First-principles data

crystal	symmetry	case	functional	remark	result
CaP2GeO6	R-3, #148	at the lattice parameters of CaB2GeO6	MACE-MPA-0 (machine-learned potential)	-	elastic constant C44 3.27 GPa; Poisson's ratio from the Hill-averaged bulk and shear moduli 0.439
ordered In0.5Ga0.5P0.5Sb0.5	P3m1, #156	-	SevenNet-0 (machine-learned potential)	-	elastic constant C44 15.26 GPa; Poisson's ratio from the Hill-averaged bulk and shear moduli 0.325; empirical Vickers hardness estimate 2.750 GPa; polycrystalline longitudinal sound velocity 3.757 km/s; polycrystalline shear wave velocity 1.915 km/s; elastic Debye temperature θD 209.9 K
Rh8Au	I4/mmm, #139	-	GFN1-xTB (tight binding)	-	elastic constant C44 54.53 GPa; Poisson's ratio from the Hill-averaged bulk and shear moduli 0.359; polycrystalline longitudinal sound velocity 4.478 km/s; polycrystalline shear wave velocity 2.101 km/s; elastic Debye temperature θD 287.7 K
SrAuAs	P63/mmc, #194	-	vdW-DF3-opt2	-	elastic constant C44 28.16 GPa; Poisson's ratio from the Hill-averaged bulk and shear moduli 0.261; polycrystalline longitudinal sound velocity 3.645 km/s; polycrystalline shear wave velocity 2.074 km/s; elastic Debye temperature θD 236.1 K
Zr3Co2Cu	P4/mmm, #123	-	MACE-MPA-0 (machine-learned potential)	-	elastic constant C44 23.08 GPa; Poisson's ratio from the Hill-averaged bulk and shear moduli 0.394; polycrystalline longitudinal sound velocity 4.546 km/s; polycrystalline shear wave velocity 1.902 km/s; elastic Debye temperature θD 250.6 K
BaTiAs2	P63/mmc	-	SevenNet-l3i5 (machine-learned potential)	-	elastic constant C44 32.87 GPa; Poisson's ratio from the Hill-averaged bulk and shear moduli 0.330; polycrystalline longitudinal sound velocity 4.178 km/s; polycrystalline shear wave velocity 2.106 km/s; elastic Debye temperature θD 237.3 K
V3AlN2	P63/mmc, #194	-	SevenNet-l3i5 (machine-learned potential)	-	elastic constant C44 58.13 GPa; Poisson's ratio from the Hill-averaged bulk and shear moduli 0.386; polycrystalline longitudinal sound velocity 6.806 km/s; polycrystalline shear wave velocity 2.931 km/s; elastic Debye temperature θD 443.6 K
Co2IrNi	P4/mmm, #123	-	MACE-MPA-0 (machine-learned potential)	-	elastic constant C44 151.9 GPa; Poisson's ratio from the Hill-averaged bulk and shear moduli 0.268; polycrystalline longitudinal sound velocity 5.588 km/s; polycrystalline shear wave velocity 3.145 km/s; elastic Debye temperature θD 455.1 K
Ta4Pt3	P6/mmm, #191	-	MACE-MPA-0 (machine-learned potential)	-	elastic constant C44 58.09 GPa; Poisson's ratio from the Hill-averaged bulk and shear moduli 0.334; polycrystalline longitudinal sound velocity 4.574 km/s; polycrystalline shear wave velocity 2.285 km/s; elastic Debye temperature θD 298.1 K
Ag2Li2TiS4	I-42m, #121	-	PET-OMat-S (machine-learned potential)	-	elastic constant C44 12.21 GPa; Poisson's ratio from the Hill-averaged bulk and shear moduli 0.325; polycrystalline longitudinal sound velocity 4.110 km/s; polycrystalline shear wave velocity 2.095 km/s; elastic Debye temperature θD 251.8 K
ScCuZnAl	F-43m, #216	-	HSE12	-	elastic constant C44 77.32 GPa; Poisson's ratio from the Hill-averaged bulk and shear moduli 0.267; polycrystalline longitudinal sound velocity 5.661 km/s; polycrystalline shear wave velocity 3.191 km/s; elastic Debye temperature θD 423.1 K
CaLaBiZrO6	R3, #146	-	SevenNet-0 (machine-learned potential)	-	elastic constant C44 37.96 GPa; Poisson's ratio from the Hill-averaged bulk and shear moduli 0.289; polycrystalline longitudinal sound velocity 4.672 km/s; polycrystalline shear wave velocity 2.545 km/s; elastic Debye temperature θD 338.8 K
V3Cr3Sb2	R32, #155	-	SevenNet-l3i5 (machine-learned potential)	-	elastic constant C44 36.59 GPa; Poisson's ratio from the Hill-averaged bulk and shear moduli 0.402; polycrystalline longitudinal sound velocity 5.473 km/s; polycrystalline shear wave velocity 2.214 km/s; elastic Debye temperature θD 309.9 K
LiNbO3-type TiNiO3	-	-	MACE-MPA-0 (machine-learned potential)	not the ground state	elastic constant C44 52.12 GPa; Poisson's ratio from the Hill-averaged bulk and shear moduli 0.333; polycrystalline longitudinal sound velocity 7.266 km/s; polycrystalline shear wave velocity 3.638 km/s; elastic Debye temperature θD 555.3 K
TiSe	P-6m2, #187	-	PET-OMat-S (machine-learned potential)	-	elastic constant C44 109.6 GPa; Poisson's ratio from the Hill-averaged bulk and shear moduli 0.207; polycrystalline longitudinal sound velocity 5.911 km/s; polycrystalline shear wave velocity 3.591 km/s; elastic Debye temperature θD 457.0 K
MgNi8	I4/mmm	-	MACE-MPA-0 (machine-learned potential)	-	elastic constant C44 111.4 GPa; Poisson's ratio from the Hill-averaged bulk and shear moduli 0.299; polycrystalline longitudinal sound velocity 5.706 km/s; polycrystalline shear wave velocity 3.055 km/s; elastic Debye temperature θD 450.9 K
Ti2Ag5	I4/mmm, #139	-	PET-OMat-S (machine-learned potential)	-	elastic constant C44 44.73 GPa; Poisson's ratio from the Hill-averaged bulk and shear moduli 0.364; polycrystalline longitudinal sound velocity 3.862 km/s; polycrystalline shear wave velocity 1.784 km/s; elastic Debye temperature θD 229.9 K
Li2AgIn	F-43m, #216	-	vdW-DF-cx	-	elastic constant C44 43.50 GPa; Poisson's ratio from the Hill-averaged bulk and shear moduli 0.311
Nb4Mo	I4/m, #87	-	PET-OMat-S (machine-learned potential)	-	elastic constant C44 11.27 GPa; Poisson's ratio from the Hill-averaged bulk and shear moduli 0.439; polycrystalline longitudinal sound velocity 4.959 km/s; polycrystalline shear wave velocity 1.638 km/s; elastic Debye temperature θD 212.8 K
Sn5Si3	P-4m2	-	GFN1-xTB (tight binding)	-	elastic constant C44 25.86 GPa; Poisson's ratio from the Hill-averaged bulk and shear moduli 0.356; empirical Vickers hardness estimate 3.076 GPa; polycrystalline longitudinal sound velocity 4.316 km/s; polycrystalline shear wave velocity 2.042 km/s; elastic Debye temperature θD 223.2 K
Cs2K2ZnBi2	R-3m, #166	-	PET-OMat-S (machine-learned potential)	-	elastic constant C44 3.20 GPa; Poisson's ratio from the Hill-averaged bulk and shear moduli 0.273; polycrystalline longitudinal sound velocity 2.038 km/s; polycrystalline shear wave velocity 1.139 km/s; elastic Debye temperature θD 101.5 K
Fe6CoPt2Rh	P4mm, #99	-	SevenNet-0 (machine-learned potential)	-	elastic constant C44 54.45 GPa; Poisson's ratio from the Hill-averaged bulk and shear moduli 0.207; polycrystalline longitudinal sound velocity 3.049 km/s; polycrystalline shear wave velocity 1.853 km/s; elastic Debye temperature θD 260.9 K
Pd6SbTe2	I4mm, #107	-	PET-OMat-S (machine-learned potential)	-	elastic constant C44 23.17 GPa; Poisson's ratio from the Hill-averaged bulk and shear moduli 0.393; polycrystalline longitudinal sound velocity 3.504 km/s; polycrystalline shear wave velocity 1.473 km/s; elastic Debye temperature θD 184.1 K
C5As4	R3c, #161	-	PET-MAD-S 1.6+D3(BJ) (machine-learned potential)	doubtful: the cell is unstable against strain in DFT	elastic constant C44 6.98 GPa; Poisson's ratio from the Hill-averaged bulk and shear moduli 0.096
Ir8Ni	I4/mmm, #139	-	PET-OMat-S (machine-learned potential)	-	elastic constant C44 216.3 GPa; Poisson's ratio from the Hill-averaged bulk and shear moduli 0.256; polycrystalline longitudinal sound velocity 5.197 km/s; polycrystalline shear wave velocity 2.978 km/s; elastic Debye temperature θD 406.9 K
SrSi4O9	P-6c2	-	rigid-ion Morse (force field)	-	elastic constant C44 4.63 GPa; Poisson's ratio from the Hill-averaged bulk and shear moduli 0.396; polycrystalline longitudinal sound velocity 6.961 km/s; polycrystalline shear wave velocity 2.888 km/s; elastic Debye temperature θD 417.5 K
Ba2Al2O5	P4/mmm	-	SevenNet-0 (machine-learned potential)	-	elastic constant C44 74.35 GPa; Poisson's ratio from the Hill-averaged bulk and shear moduli 0.278
MnPd3Ni4	I4/mmm, #139	-	PET-OMat-S (machine-learned potential)	-	elastic constant C44 103.8 GPa; Poisson's ratio from the Hill-averaged bulk and shear moduli 0.303; polycrystalline longitudinal sound velocity 5.090 km/s; polycrystalline shear wave velocity 2.705 km/s; elastic Debye temperature θD 383.8 K
Sr3ScPt4	P4/mmm, #123	-	SevenNet-0 (machine-learned potential)	-	elastic constant C44 13.23 GPa; Poisson's ratio from the Hill-averaged bulk and shear moduli 0.374; polycrystalline longitudinal sound velocity 2.868 km/s; polycrystalline shear wave velocity 1.288 km/s; elastic Debye temperature θD 151.1 K
Co4NiCu	P-6, #174	-	EAM (force field)	-	elastic constant C44 59.37 GPa; Poisson's ratio from the Hill-averaged bulk and shear moduli 0.328; polycrystalline longitudinal sound velocity 5.451 km/s; polycrystalline shear wave velocity 2.756 km/s; elastic Debye temperature θD 411.0 K
HfAu4	I4/mmm, #139	-	SevenNet-l3i5 (machine-learned potential)	-	elastic constant C44 13.07 GPa; Poisson's ratio from the Hill-averaged bulk and shear moduli 0.455
BaPbSeTe	R3m, #160	-	PET-MAD-S 1.6 (machine-learned potential)	-	elastic constant C44 30.93 GPa; Poisson's ratio from the Hill-averaged bulk and shear moduli 0.272; polycrystalline longitudinal sound velocity 3.218 km/s; polycrystalline shear wave velocity 1.801 km/s; elastic Debye temperature θD 180.9 K